First-principles data

Within DFT-r2SCAN, the full-Heusler ZrNi2Sn(110) surface (8.8 Å film) is found to have a surface energy γ of 1.56 J/m2.